Computed values

DFT (r2SCAN) predicts that cubic niobium-tin has an a of 5.305 Å, a density ρ of 8.841 g/cm^3 and an average nearest-neighbour interatomic distance of 2.731 Å. As measured, Nb3Sn (Pm-3n) has a = 5.29 Å (A15, annealed at 1200 C) and a density of 8.95 g/cm³ (Cr3Si type).

DFT (r2SCAN) gives MgInGaO4 [R3m] (-1% biaxial strain in the (0001) plane) an a of 3.309 Å, a unit-cell edge length c of 25.53 Å, a density ρ of 5.615 g/cm^3, an average nearest-neighbour interatomic distance of 1.980 Å, a shortest center-to-vertex distance in the O coordination polyhedron of 1.912 Å and a longest O bond length in the first coordination shell of 2.183 Å.

DFT (r2SCAN) predicts that PbHfO₃ (lead hafnate) [R3m] has an a of 5.855 Å, a unit-cell edge length c of 7.272 Å, a density ρ of 10.01 g/cm^3 and an average nearest-neighbour interatomic distance of 2.109 Å.

DFT (r2SCAN) predicts that L21 FeCo₂Ge (+0.8% uniaxial deformation along [111]) has an a of 5.711 Å, a density ρ of 8.784 g/cm^3, an average nearest-neighbour interatomic distance of 2.467 Å, a shortest center-to-vertex distance in the Ge coordination polyhedron of 2.467 Å, a longest Ge bond length in the first coordination shell of 2.490 Å and an average strain perpendicular to the loading direction of -0.187 %. In experiments on unstrained FeCo2Ge (Fm-3m), a = 5.743 Å.

r²SCAN+D3(BJ) gives Nb3 Te2 [I4/mmm] (ε_biax = +1% in the (001) plane) an a of 3.527 Å, a unit-cell edge length c of 18.15 Å, a density ρ of 7.854 g/cm^3, an average nearest-neighbour interatomic distance of 2.890 Å, a shortest center-to-vertex distance in the Te coordination polyhedron of 2.884 Å and a longest Te bond length in the first coordination shell of 2.961 Å.

DFT (r2SCAN) predicts that C1 Ge3 Pb1 Si3 [Amm2] (ε_biax = +2.25% in the (010) plane) has an a of 3.762 Å, a unit-cell parameter b of 8.157 Å, a unit-cell edge length c of 10.32 Å, a density ρ of 5.468 g/cm^3, an average nearest-neighbour interatomic distance of 2.256 Å and a shortest center-to-vertex distance in the Si coordination polyhedron of 1.947 Å.

DFT (r2SCAN) gives Al5 N6 Sc1 [P3m1] an a of 3.162 Å, a unit-cell edge length c of 15.28 Å, a density ρ of 3.311 g/cm^3, an average nearest-neighbour interatomic distance of 1.907 Å, a shortest center-to-vertex distance in the Al coordination polyhedron of 1.882 Å and a longest Al bond length in the first coordination shell of 1.915 Å.

DFT (r2SCAN) gives Cd4 S1 Se3 [R3m] an a of 4.290 Å, a unit-cell edge length c of 42.08 Å, a density ρ of 5.337 g/cm^3 and an average nearest-neighbour interatomic distance of 2.612 Å.